Computed values

## H solute atom at a CSL interface of Ir(111) and Ti(0001), one solute atom per 1.02 nm², matched at 16:13 surface cells, rotated by 13.9°, Ti strained by 2.7% and 2.7%
r²SCAN results
remark: not checked against measurements; an idealized interface, with no sites tried inside the Ti; the interface's composition is only metastable; a lower structure may exist; the conductor would break within itself first
free-surface segregation energy from an interstitial site in bulk Ir (negative if bound) (solute on the Ti fracture surface): -2.23 eV

## B at the Ir(111)/α-quartz SiO<sub>2</sub>(0001) coincidence interface with O-terminated SiO<sub>2</sub>, one solute atom per 0.83 nm², matched at 13:4 surface cells, rotated by 13.9°, SiO2 strained by -0.4% and -0.4%
r²SCAN results
remark: not checked against measurements; an idealized interface, with no sites tried inside the SiO2; the partner has distorted; a lower, rearranged form isn't counted; the fracture surfaces are metastable; the bare oxygen-rich face may have a lower form
E<sub>seg</sub>^FS, interstitial solute from bulk Ir to the Ir fracture surface (negative = bound): -1.39 eV